Computed values

1. KAlSiO₄ (I-4), +3.6% biaxial strain parallel to (110): r²SCAN+D4 lowest optical-branch frequency at the BZ center (negative for an imaginary mode) 59.62 1/cm, one-third of the trace of the high-frequency dielectric tensor 2.238, isotropically averaged refractive index n(λ → ∞) 1.496; vs experiment: unstrained KAlSiO4 (kaliophilite): refractive index = 1.532 (at 589 nm)
2. α-SnSe (Pnma), -0.8% uniaxial strain along [100]: rVV10 lowest optical-branch frequency at the BZ center (negative for an imaginary mode) 25.82 1/cm
3. NaICl₆ (R-3): vdW-DF-C09 lowest optical-branch frequency at the BZ center (negative for an imaginary mode) 58.95 1/cm
4. SnSi3 (Pmmn): PET-OMAD-S (machine-learned potential) lowest optical-branch frequency at the BZ center (negative for an imaginary mode) 64.62 1/cm
5. 1T-TiTe₂: rVV10 lowest optical-branch frequency at the BZ center (negative for an imaginary mode) 95.00 1/cm
6. Li₄Cl₃Br (Pm-3m): r2SCAN lowest optical-branch frequency at the BZ center (negative for an imaginary mode) 100.1 1/cm
7. Ta2P (P-62m): PBEsol lowest optical-branch frequency at the BZ center (negative for an imaginary mode) 38.23 1/cm
8. Al₂BP₃ (P3m1), P = 4.5 GPa: r2SCAN lowest optical-branch frequency at the BZ center (negative for an imaginary mode) 93.83 1/cm, average lattice thermal conductivity at 300 K 40.84 W m⁻¹ K⁻¹, in-plane (⊥ c) lattice thermal conductivity at 300 K 40.93 W m⁻¹ K⁻¹, κL along the c axis at 300 K 40.66 W m⁻¹ K⁻¹, average lattice thermal conductivity of the isotopically pure crystal at 300 K 41.06 W m⁻¹ K⁻¹
9. Cu-Ga compound Cu₅Ga (Cmmm), +2% biaxial strain in (001), no Poisson relaxation: r2SCAN lowest optical-branch frequency at the BZ center (negative for an imaginary mode) 125.8 1/cm
10. lanthanum molybdenum oxide (La₆MoO₁₂) (R-3), P = 4 GPa: r2SCAN lowest optical-branch frequency at the BZ center (negative for an imaginary mode) 87.51 1/cm, one-third of the trace of the high-frequency dielectric tensor 4.628, isotropically averaged refractive index n(λ → ∞) 2.151, birefringence (ne − no) -0.071
11. K₄Br₂IClF₄ (Amm2): SevenNet-l3i5 (machine-learned potential) lowest optical-branch frequency at the BZ center (negative for an imaginary mode) 36.93 1/cm
12. Zr-Cu compound ZrCu₂ (Cmcm): MACE-MPA-0 (machine-learned potential) lowest optical-branch frequency at the BZ center (negative for an imaginary mode) 57.64 1/cm
13. titanium molybdenum nitride (TiMoN) (P4/nmm): optB88-vdW lowest optical-branch frequency at the BZ center (negative for an imaginary mode) 127.3 1/cm
14. Hg₄SSe₃ (P3m1): Stillinger-Weber (force field) lowest optical-branch frequency at the BZ center (negative for an imaginary mode) 32.07 1/cm
15. In₄N₂PAs (Pm), +2.25% [010]/[001] shear strain: r2SCAN lowest optical-branch frequency at the BZ center (negative for an imaginary mode) 43.47 1/cm
16. LiMn₃S₄F₂ (P-3m1), +2% [11-20] uniaxial strain, lateral dimensions fixed: rVV10 lowest optical-branch frequency at the BZ center (negative for an imaginary mode) 26.95 1/cm